Compound & Symmetry & System & Theory & Remark & Result \\
\hline
Ge4S2TeSe & Pm & 3 + 3 superlattice & PBEsol & doubtful: the gap is so narrow that the bands may be inverted & electron effective mass m* 0.16 mₑ \\
In1 Sb1 Te3 & - & 2D form & PBE+D3(BJ) & doubtful & E$_{vac}$ − E$_{VBM}$ 4.8 eV \\
TiTaRu2 & P4/mmm & - & MACE-MPA-0 (machine-learned potential) & - & VRH shear modulus G 58.77 GPa; Young's modulus E in the Hill approximation 162.2 GPa; elastic stiffness c11 324.5 GPa; elastic stiffness c12 159.6 GPa; elastic stiffness c13 203.1 GPa; elastic stiffness c33 249.3 GPa \\
VAsBr & - & sheet & PBE+D3(BJ) & - & largest on-site spin moment 0.769 μ_B \\